First-principles data

DFT (PBEsol) gives interstitial O at the asymmetric 35.4° grain boundary (1 -4 1)/(-11 -4 5) (Σ27) in fcc Cu (site ranked 65 of 91 from the most stable by a learned potential, 1.23 solute atoms per nm²) (remark: not checked against measurements) a solute energy relative to that at its most favourable site in bulk Cu (negative values indicate a segregation tendency) of -0.55 eV.